Tricarbonyl(cycloheptatriene)molybdenum adsorbed on non-crystalline HfO$_2$ with 6.7 surface OH groups per square nanometer (in-plane cell area 1.19 nm²) was studied in transition-state theory on r2SCAN+rVV10 (remark: not checked against measurements; one patch of a glass that a learned potential made), where its activation energy of non-dissociative desorption at 250 °C (Arrhenius) equals 1.10 eV, its log10 A (s⁻¹), molecular desorption, 250 °C equals 18.4, its log10 of the rate constant for non-dissociative desorption in s⁻¹ at 150 °C equals 5.2, its log10 of the rate constant for non-dissociative desorption in s⁻¹ at 250 °C equals 7.7, its log10 of the rate constant for non-dissociative desorption in s⁻¹ at 350 °C equals 9.4 and its log10 of the rate constant for non-dissociative desorption in s⁻¹ at 450 °C equals 10.6.

Within transition-state theory on optB88-vdW//r2SCAN+rVV10, (cyclopentadienyl)tris(dimethylamido)hafnium adsorbed on a full inhibitor layer of hexanethiol (bound by HexSH → C6H13S* + ½ H2; 6.1 per nm²) on clean W(110) surface (1.48 nm² supercell, gas pressure 10 Pa) (remark: not checked against measurements; with estimated vibrations) is found to have a log10 of the equilibrium site occupancy (fraction of sites) by the intact molecule at 250 °C, neglecting reactions of -8.7.

Within optB88-vdW//r2SCAN+rVV10, the reaction Ru(acac)2(CO)2 → Ru(acac)(CO)2* + acac* (Ru(acac)2(CO)2 = bis(acetylacetonato)dicarbonylruthenium) on clean Cu(111) surface (in-plane cell area 1.48 nm²) (remark: not checked against measurements) is found to have a reaction energy from the separated reactants to the adsorbed products, with the surface annealed of -1.54 eV.

The reaction CoCp2 → Co(C5H5)* + C5H5* (CoCp2 = bis(cyclopentadienyl)cobalt) at a full inhibitor layer of bis(dimethylamino)dimethylsilane (bound by SiMe2(NMe2)2 → SiC6H17N2* + ½ H2; 1.9 per nm²) on clean Ru(0001) surface (in-plane cell area 1.57 nm²) was studied in r2SCAN+rVV10 (remark: not checked against measurements; the inhibitors move aside, over an unknown barrier), where its ΔE$_r$ for forming the adsorbed products from the non-interacting reactants equals -0.20 eV.

Within RPBE//r2SCAN+rVV10, H2 adsorbed on a full inhibitor layer of pyrrole (bound by pyrrole → C4H4N* + ½ H2; 3.9 per nm²) on clean (100)-oriented TiN surface (in-plane cell area 1.78 nm²) (remark: r2SCAN+rVV10 missed its lab check on layers' densities and losses; includes a rearrangement of the surface) is found to have a ΔE$_{ads}$ for the molecularly adsorbed state (negative = stable) of 0.23 eV.

Within transition-state theory on HSE06-D3(BJ)//r2SCAN+rVV10, the reaction Mo(NtBu)2(NMe2)* + H2 → MoH(NtBu)(NHtBu)(NMe2)* on amorphous WO3 with 4.1 OH per nm² (a model of tungsten's native oxide), carrying the product of O-H* + Mo(NtBu)2(NMe2)2 → O-Mo(NtBu)2(NMe2)* + HNMe2 (1.46 nm² cell, gas at 10 Pa) (remark: not checked against measurements; one patch of a glass that a learned potential made; the precursor's own reaction is doubtful; the product can fall back, so it assumes a further step that takes 1 s; with estimated vibrations) is found to have a log10 of the net rate per site in s⁻¹ at 150 °C, for this reaction in the absence of competing ones of -16.9, a log10 of the net rate per site in s⁻¹ at 250 °C, for this reaction in the absence of competing ones of -13.2, a log10 of the net rate per site in s⁻¹ at 350 °C, for this reaction in the absence of competing ones of -10.7 and a log10 of the net rate per site in s⁻¹ at 450 °C, for this reaction in the absence of competing ones of -10.1.

Within optB88-vdW//r2SCAN+rVV10, (tert-butylimido)tris(dimethylamido)tantalum adsorbed on a full inhibitor layer of (dimethylamino)trimethylsilane (bound by SiMe3(NMe2) + H* → SiC3H9* + C2H7N; 2.8 per nm²), less one molecule per cell, on amorphous SiO2 with 4.1 OH per nm² (1.45 nm² cell) (remark: not checked against measurements; one patch of a glass that a learned potential made; the slab has a lower form) is found to have a ΔE$_{ads}$ for the molecularly adsorbed state (negative = stable) of -1.07 eV.

The reaction MoO2Br* + H2 → MoHO2* + HBr on Cu$_2$O(100) with 5.6 bridging OH/nm² standing in for copper's native oxide, carrying the product of the reaction O-H* + MoO$_2$Br$_2$ → O-MoO$_2$Br* + HBr (1.43 nm² supercell, gas pressure 10 Pa) was studied in transition-state theory on rev-vdW-DF2//r2SCAN+rVV10 (remark: not checked against measurements), where its Arrhenius E$_a$ of the reaction from the adsorbed state at 250 °C equals 1.39 eV, its log10(k/s⁻¹) from the adsorbed state at 250 °C equals -3.4, its log10 of the reverse rate constant in s⁻¹ at 250 °C equals 9.8, its activation energy from the local Arrhenius slope for gaseous product desorption at 250 °C equals 0.22 eV, its log10 k in s⁻¹ for the product desorption step at 250 °C equals 12.4 and its base-10 logarithm of the reactive sticking coefficient, 250 °C equals -15.6.